Formula  Symmetry  System  Functional  Remark  Result
Cd8S5Se3  Pm  +1% uniaxial strain along [001], other dimensions held  DFT (LDA)  -  energy relative to the unstrained structure 0.497 meV atom⁻¹; σ (uniaxial, tension positive) 0.874 GPa
WSSe  P-3m1  shear strain of +3% between the [1-100] and [11-20] directions  DFT (LDA)  -  energy relative to the unstrained structure 4.861 meV atom⁻¹; shear stress 2.837 GPa
marcasite-type osmium diphosphide  -  ε_[100] = +2%, uniaxial  DFT-PBEsol  -  energy relative to the unstrained structure 6.291 meV atom⁻¹; σ (uniaxial, tension positive) 6.984 GPa
MnFeNi2  Pmmm  +1% biaxial strain in the (100) plane  MEAM (force field)  -  energy relative to the unstrained structure 2.117 meV atom⁻¹; mean in-plane stress σ∥ (positive = tensile) 2.906 GPa
intermetallic NbNi9Al2  P4/mmm  uniaxial ε_[100] = +1.5%, ε⊥ = 0  PET-MAD-S 1.6 (machine-learned potential)  -  energy relative to the unstrained structure 2.235 meV atom⁻¹; σ (uniaxial, tension positive) 4.157 GPa
rutile zinc difluoride  P42/mnm  biaxial ε∥ = +0.8%, (001) plane  PET-OMAD-S (machine-learned potential)  -  energy relative to the unstrained structure 0.593 meV atom⁻¹; mean in-plane stress σ∥ (positive = tensile) 1.004 GPa
IrPt2PdSi4 (iridium platinum palladium silicide)  Pm  ε_[001] = +1.5%, uniaxial  MACE-MPA-0 (machine-learned potential)  -  energy relative to the unstrained structure 1.823 meV atom⁻¹; σ (uniaxial, tension positive) 2.613 GPa
Rb2GeS3  C2/m  biaxial ε∥ = -1%, (100) plane  MACE-MPA-0+D3(BJ) (machine-learned potential)  -  energy relative to the unstrained structure 0.731 meV atom⁻¹; mean in-plane stress σ∥ (positive = tensile) -0.393 GPa
Ba2MnReSb4  I-4m2  +1.5% uniaxial strain along [110], other dimensions held  SevenNet-0 (machine-learned potential)  -  energy relative to the unstrained structure 1.591 meV atom⁻¹; σ (uniaxial, tension positive) 1.123 GPa
intermetallic Fe3PtNi8  Pmmm  biaxial ε∥ = +3%, (100) plane  EAM (force field)  -  energy relative to the unstrained structure 6.782 meV atom⁻¹; mean in-plane stress σ∥ (positive = tensile) 2.586 GPa
ordered HgS0.5Se0.5  P3m1  biaxial ε∥ = -3%, (0001) plane  WC  -  energy relative to the unstrained structure 12.06 meV atom⁻¹; mean in-plane stress σ∥ (positive = tensile) -2.292 GPa
W2MoS3Se3  -  sheet, +3% biaxial strain in its plane  Stillinger-Weber (force field)  -  energy relative to the unstrained structure 22.37 meV atom⁻¹; average in-plane stress σ2D (+ tensile, − compressive) 3.752 N/m
Ba2ZrSnO6  Fm-3m  +2% biaxial strain in the (001) plane, other dimensions held  PET-OMat-S (machine-learned potential)  -  energy relative to the unstrained structure 11.98 meV atom⁻¹; mean in-plane stress σ∥ (positive = tensile) 6.042 GPa
ReMoO6  Cmmm  -0.75% biaxial strain in the (100) plane  PET-MAD-S 1.6 (machine-learned potential)  -  energy relative to the unstrained structure 2.343 meV atom⁻¹; mean in-plane stress σ∥ (positive = tensile) -3.465 GPa
ZrTa4C5 (zirconium tantalum carbide)  R-3m  biaxial ε∥ = -3%, (0001) plane  PET-OMAD-S (machine-learned potential)  -  energy relative to the unstrained structure 30.57 meV atom⁻¹; mean in-plane stress σ∥ (positive = tensile) -15.30 GPa
ZrMoC2  P4/mmm  -1.5% biaxial strain in the (001) plane  DFT-PBEsol  doubtful  energy relative to the unstrained structure 12.44 meV atom⁻¹
Na2Bi2S3Te  Cm  +1.6% uniaxial strain along [100], other dimensions held  PET-OMat-S (machine-learned potential)  -  energy relative to the unstrained structure 0.978 meV atom⁻¹; σ (uniaxial, tension positive) 0.709 GPa
MgGeN2  P3m1  +1% biaxial strain in the (0001) plane  DFT-PBE  -  energy relative to the unstrained structure 1.933 meV atom⁻¹; mean in-plane stress σ∥ (positive = tensile) 2.849 GPa
In2GaAlO6  R3  +4.5% biaxial strain in the (10-10) plane, other dimensions held  SevenNet-0+D3(BJ) (machine-learned potential)  -  energy relative to the unstrained structure 49.29 meV atom⁻¹; mean in-plane stress σ∥ (positive = tensile) 14.14 GPa
SiC  P-6m2  +2% uniaxial strain along [1-100]  GFN1-xTB (tight binding)  -  energy relative to the unstrained structure 6.763 meV atom⁻¹; σ (uniaxial, tension positive) 6.864 GPa
GeSiS4  I-4  +1.5% uniaxial strain along [001]  PET-OMat-S (machine-learned potential)  -  energy relative to the unstrained structure 0.340 meV atom⁻¹; σ (uniaxial, tension positive) 0.279 GPa
Mg2ZnO3 (magnesium zinc oxide)  I4/mmm  ε_[100] = +0.8%, uniaxial  rigid-ion Morse (force field)  -  energy relative to the unstrained structure 0.495 meV atom⁻¹; σ (uniaxial, tension positive) 2.087 GPa
ordered KAgSe0.5Te0.5  P4mm  ε_[001] = +1.6%, uniaxial  PET-OMat-S+D3(BJ) (machine-learned potential)  -  energy relative to the unstrained structure 0.825 meV atom⁻¹; σ (uniaxial, tension positive) 0.611 GPa
GeSi2N4  Imma  biaxial ε∥ = -1.6%, (001) plane  DFT-PBEsol  -  energy relative to the unstrained structure 8.057 meV atom⁻¹; mean in-plane stress σ∥ (positive = tensile) -9.153 GPa